r2SCAN predicts that MgCd2Te3 (#8) has a m_e* of 0.13 m₀.

PBEsol predicts that ordered Cd0.5Hg0.25Zn0.25S (#38) has a m_e* of 0.08 m₀.

PBEsol gives ordered In0.375Ga0.25Al0.375N (#8) a m_e* of 0.14 m₀.

PBE predicts that CaHfO2F2 (#160) has a m_e* of 3.68 m₀.